Computed values

* trigonal LaF3, O(F) center (next to 6 F and 3 La), site fraction 1/54: BEEF-vdW net spin moment of the cell 0.999 μB, largest spin moment on one atom 0.722 μB
* Sr4Hf3TiO12 (P-1), V(Sr)⁰ center (8-fold site), cell size N_atoms = 40: GGA-PBEsol (remark: doubtful: the moment doesn't fit the electron count, so bands are partly filled on this k-mesh) net spin moment of the cell 0.924 μB, largest spin moment on one atom 0.078 μB
* Mg2CdSe3 (Cc), P substituting for Se (site 2 of 3), 1 in 18: WC net spin moment of the cell 1 μB, largest spin moment on one atom 0.529 μB
* Fr2MgH4 (I4/mmm), neutral Mg vacancy, 63-atom cell: GGA-PBEsol (remark: doubtful: the moment doesn't fit the electron count, so bands are partly filled on this k-mesh) net spin moment of the cell 1.155 μB, largest spin moment on one atom 0.238 μB
* Ta5Mo4Fe (P4/mmm), V(Ta)⁰ center (site 1 of 3), cell size N_atoms = 40: SOGGA11 (remark: doubtful) net spin moment of the cell 1.715 μB
* Sr4SnO6 (R-3c), Bi(Sn) center, site fraction 1/4: GGA-PBEsol net spin moment of the cell 1 μB, largest spin moment on one atom 0.140 μB
* scheelite-type ZrSiO4, Ru(Zr) center, site fraction 1/4: DFT-LDA net spin moment of the cell 2 μB, largest spin moment on one atom 1.425 μB
* CaC2-type BaO2, Sc(Ba) center, 12.5% Sc substitution: MN15-L net spin moment of the cell 1 μB, largest spin moment on one atom 0.691 μB